Computed values

dimerized Si(100)-(2×1) with one terminal Si-H bond per dimer atom, etch step (*Si)2(*SiH)SiF + HF(g) + H2O(g) → (*Si)2SiF2 + *SiH2 + H2O(g) (HF breaking the Si-Si dimer bond, with H2O as the proton's relay; doped with As; As in place of a subsurface Si, two bonds from the site), 1.18 nm² surface cell / RPBE//r2SCAN+rVV10 (remark: r2SCAN+rVV10 missed its lab check on barriers; a higher saddle may lie on the way; a state is metallic, and so sensitive to the k-mesh; for very heavy doping, and the dopant's effect is uncertain by about 0.1 eV; the saddle covers only part of the step) / activation barrier relative to the adsorbed reactants: 1.48 eV / ΔETS vs. isolated reactants: 1.16 eV / backward barrier from the surface-bound products: 1.97 eV
β-Ga2O3 (C2/m), vacancy on O's site, threefold (two octahedral Ga neighbors) O site, charge +2 / PBEsol (remark: a lower structure may have been missed; this charge state may not be the stable one) / vacancy–Ga distance (2 nearest Ga atoms): 2.21 angstrom / separation between the vacancy site and its nearest O neighbour: 2.52 angstrom / distance from the vacancy to the 3rd nearest Ga atom: 2.81 angstrom
Pt5TlSi (P4/mmm), at the r2SCAN equilibrium geometry / LAK + Boltzmann transport with a constant mean free path (remark: the same calculation in r2SCAN missed its lab check) / single-band carrier concentration at 295 K from the absolute value of the mean RH: 1.27 ×10²² cm⁻³ / μ_Hall/ℓ (T = 295 K, MFP ℓ in nm): 3.42 cm² V⁻¹ s⁻¹
amorphous Si3N4 with surface densities of 4.3 NH2 and 4.3 NH per nm², tetrakis(dimethylamido)titanium adsorbed on a full inhibitor layer of acetylacetone (enol) (bound by Hacac + NH2* → C5H7O2* + NH3; 3.4 per nm²), less one molecule per cell,, 1.16 nm² supercell / transition-state theory on optB88-vdW//r2SCAN+rVV10 (remark: not checked against measurements; one patch of a glass that a learned potential made; the slab has a lower form; with estimated vibrations) / 150 °C rate constant for desorption as the intact molecule, as log10(k/s⁻¹): 11.9
aqueous Al-N scission with NH3 as the etching species (Al(OH)2(H2O)-NHAl(OH)2(H2O) cluster for AlN), pathway with the entering group first bound to the metal, at 1 M etchant with 3 more explicit waters / ωB97M-V/SMD//B3LYP-D4 (remark: this method missed its lab check; the metal has fewer neighbors than in many solids, so may react far more easily than its film; the metal may hold too few waters; ωB97M-V's barriers on metals are below measured ones; forms with a further bridge, which can be much lower, were left out) / Δ‡G at 25 °C (greatest increase from the reactants or any preceding local minimum): 66.1 kJ/mol / log10(k_Eyring/s⁻¹) per bond at 25 °C with 1 mol/L etchant: 1.2
loss of one H atom from adsorbed CH3NCH to the Mo(321) surface, leaving CH3NC* and H* / rev-vdW-DF2 (remark: not checked against measurements) / energy of reaction with all species adsorbed separately: -0.43 eV
α-quartz SiO2 (P3221), C on O's site next to C on Si's site, charge +1, C1 symmetry, local vibrational mode: the 2nd highest of 3, shared by the defect's C and C / PBEsol at r2SCAN's lattice (remark: its lab check passed, but had no case like this) / harmonic vibrational wavenumber: 1464 cm-1
SiO adsorbed on the Ir(211) surface / optB88-vdW//rev-vdW-DF2 (remark: the same calculation in rev-vdW-DF2 missed its lab check) / adsorption energy ΔE_ads (exothermic negative): -3.78 eV / formation energy relative to H2O(g), SiH4(g) and H2(g): -2.55 eV
the gas-phase reaction Ga(NEt2)3 + H2O → Ga(NEt2)2(OH) + HNEt2 / transition-state theory on ωB97M-V//PBE0-D3(BJ) (remark: not checked against measurements; the saddle lies below the separated products; the reactants first form a complex; the barrier from the reactants' complex may be much higher) / log10(k′/s⁻¹), with k′ the pseudo-first-order rate constant at 100 Pa co-reactant and 200 °C: 4.3 / log10(k′/s⁻¹), with k′ the pseudo-first-order rate constant at 100 Pa co-reactant and 300 °C: 3.8 / log10(k′/s⁻¹), with k′ the pseudo-first-order rate constant at 100 Pa co-reactant and 400 °C: 3.6
Br adsorbed on clean Al(111), coverage 10.9 nm⁻², 0.83 nm² surface cell / r2SCAN+rVV10 (remark: a rebuilt layer, which a real surface needn't reach; from a provisional projection) / back-bond strength as mean ICOHP before modification, Al–Al bonds that stay intact at surface Al bonding to 1 added Br: -1.93 eV / post-modification mean ICOHP of surviving Al-Al back bonds at surface Al bonded to 1 added Br: -2.00 eV
WI4 on Si-terminated tetragonal WSi2(112) / detailed balance with unit sticking on rev-vdW-DF2 (remark: this method missed its lab check on binding energies; the surface itself rearranges; some starts fell apart, so it may be short-lived) / log10 of the rate constant for desorption in s⁻¹ at 200 °C: -21.9 / log10 of the rate constant for desorption in s⁻¹ at 300 °C: -15.0 / log10 of the rate constant for desorption in s⁻¹ at 400 °C: -10.1
V3B2 (P4/mbm), at the r2SCAN equilibrium geometry / HSE06 / vF (Fermi-surface average): 5.87 ×10⁵ m/s
gas-phase reaction CH3Br → CH3 + Br / PBE0-D3(BJ) / enthalpy of reaction at 298 K: 289.2 kJ/mol / entropy of reaction at 298 K and 1 bar: 124 J/(mol K)
one Sb atom on freestanding graphene containing a 55-77 Stone-Wales defect / HSE06+rVV10 on r2SCAN+rVV10 geometries (remark: the same calculation in r2SCAN+rVV10 missed its lab check) / maximum binding energy over all sites, relative to the free atom (positive = bound): 0.46 eV / penetration transition-state energy vs. free atom: 6.27 eV / energy relative to an adatom on the pristine sheet at its deepest site: -0.27 eV / energy at the through-sheet saddle point with respect to an adatom on the defect-free sheet: 6.46 eV
perovskite SrSnO3, (001) film at 0% biaxial strain, space group Pnma, pseudocubic axes a ≤ b / PBEsol (remark: not checked against measurements) / length of lattice vector a: 4.044 angstrom / b-axis lattice constant: 4.044 angstrom / unit-cell dimension c: 4.046 angstrom / V/f.u.: 66.17 Å³ / ⟨B–X–B⟩ angle (B = octahedral cation, X = bridging anion): 155.8 deg / largest cell-angle deviation Δθ_max from 90°: 0.3 deg
splitting of surface-bound H2O into adsorbed OH and one hydrogen adatom on the aluminum-terminated (100) face of RuAl precovered with 20.5 oxygen atoms per square nanometer, surface cell area 1.07 nm² / RPBE//rev-vdW-DF2 (remark: the surface itself rearranges; the layer has a lower arrangement that the search missed; the barrier may be too high, as the path starts above the reactants' lowest state; the layer rearranges into a higher form than its reference, and a lower one may exist; may include a further rebuilding of the surface) / transition-state energy relative to the adsorbed reactant: 2.18 eV
gaseous Rh(MeCp)(chd), chd: 1,3-cyclohexadiene / PBE0-D3(BJ) / min. d(Rh-C) (central atom–ligand): 2.088 angstrom / longest Rh-C bond length, centre to ligand: 2.265 angstrom / intrinsic atomic orbital (IAO) charge of the central Rh atom: 0.69 e / q(Rh) of the central atom from Bader analysis: 0.47 e
NiSi (nickel monosilicide) (Pnma), unsupported 1.84-nm-thick nanosheet with (010) faces, made, 11 atomic planes, ordered array of 3.5 H adatoms per nm² on the upper surface, at 300 K, current flow in the [001] direction / RPBE on rescaled r2SCAN geometries (remark: not checked against measurements) / width-normalised Sharvin conductance GSh/W: 8.31 G₀/nm / ballistic conductance normalised to cross-sectional area: 0.345 ×10¹⁵ S/m² / ballistic conductance per area normalized to the bulk value: 0.705 / σ/σ_bulk in the constant relaxation time approximation with τ = τ_bulk: 0.396 / ballistic conductance normalized to the clean-film value in the same crystallographic direction: 0.821
lone tantalum atom on a free-standing one-layer 1H-MoS2 membrane with one vacant S column (two S atoms missing), at the transition state for crossing the sheet / r2SCAN+rVV10 / vertical distance from the sheet midplane: 0.00 angstrom / q_Bader(Ta): 0.84 e / Hirshfeld-partitioned spin magnetization on Ta: 0.42 μB / total magnetisation: 1 μB / shortest Ta-Mo distance: 2.36 angstrom / shortest Ta-S distance: 2.62 angstrom
polar orthorhombic (Pca21) ZrO2 with Be on 3.12% of the cation sites and compensating vacancies on 1.56% of the O sites, (001) film at -2% biaxial strain, one quasi-random Zr31BeO63 cell, single domain, axis 1 the long one and 3 along the polarization as counted from fluorite / LDA (remark: not checked against measurements) / piezoelectric coefficient e31: -0.43 C/m2 / piezoelectric coefficient e32: -1.85 C/m2 / piezoelectric coefficient e15: 0.16 C/m2 / piezoelectric coefficient e24: 0.91 C/m2
HfCl4 adsorbed on diamond(111), with one H on each top C atom, coverage 1.14 per nm², intact / HSE06-D3//r2SCAN+rVV10 (remark: not checked against measurements) / adsorbate binding energy Eb (more negative = stronger binding): -0.51 eV
InGaZnO4 (amorphous, low density, 4.75 g/cm³), Zn atom (bonded to 4 O; 3.95 Å from the defect) at an O vacancy holding one H (charge +1; as H on metal; the missing O was bonded to 2 In and 1 Ga; nearest metals Ga at 1.9 Å, In at 2.4 Å, In at 2.9 Å, Zn at 3.3 Å and Zn at 4.0 Å) / r2SCAN (remark: such values missed their lab check; a learned potential made the glass) / C_Q (e²qQ/h) of ⁶⁷Zn: 18.2 MHz / ηQ: 0.77
Y-substituted polar orthorhombic Hf0.5Zr0.5O2 with Y on 6.25% of cation sites and 1.56% of the O sites vacant to compensate it, film orientation (001), -3% biaxial strain, Hf15Zr15Y2O63 simulation cell, one quasi-random structure / r2SCAN+rVV10 / Q_Bader(Y), mean: 2.23 e / Q_Bader(Hf), mean: 2.72 e / Q_Bader(Zr), mean: 2.68 e / Q_Bader(O), mean: -1.36 e
the aqueous cleavage of the Si-O bond of Si(OH)-O at a corner of the cube Si8O12, whose other corners bear H (a cluster model of SiO2) by OH⁻, 3 further explicit waters, etchant at 1 mol/L, associative path / ωB97M-V/C-PCM//B3LYP-D4 (remark: this method missed its lab check) / Δ‡G at 25 °C (greatest increase from the reactants or any preceding local minimum): 64.2 kJ/mol / log10(k_Eyring/s⁻¹) per bond at 25 °C with 1 mol/L etchant: 1.5